HSE06 run on Na3Sc2TiS6 (space group C2/m) finished: calculated energy band gap = 1.93 eV
r2SCAN+rVV10 run on C15H11ClLiN3O4 (space group P-1) finished: hole mass 12° off the (010) normal = 4.5 mₑ, hole mass along an axis tilted 4° from [101] = 9.1 mₑ